First-principles data

crystal & symmetry & system & theory & result \\
\hline
MgCdO$_2$ & R3m, No. 160 & at 4 GPa & CAM-B3LYP & calculated band gap 5.27 eV \\
Hg4SSe2Te & R3m & - & LDA & energy of formation -0.23 eV per atom \\